RPBE-D3//r2SCAN+rVV10 predicts that pyridine adsorbed on fluorinated α-Al2O3(0001), with 5.1 terminal F and 5.1 bridging F per nm² (coverage 0.73 × 10¹⁴ cm⁻², molecular state) (remark: not checked against measurements; a bond of the surface opens) has a ΔE$_{ads}$ (negative means binding) of -1.62 eV. harmonic transition-state theory on optB88-vdW//rev-vdW-DF2 gives Al(N(CH$_{3}$)$_{2}$)Br* → Al(N(CH$_{3}$)$_{2}$)* + Br* on the Al-terminated D0_23-ZrAl$_{3}$(110) surface (remark: the same calculation in rev-vdW-DF2 missed its lab check on barriers) a 200 °C forward rate constant, log10(k/s⁻¹) of 7.0, a 300 °C forward rate constant, log10(k/s⁻¹) of 8.0, a 400 °C forward rate constant, log10(k/s⁻¹) of 8.7 and a log10(k$_{rev}$/s⁻¹) at 300 °C, per site at unit coverages of 11.5.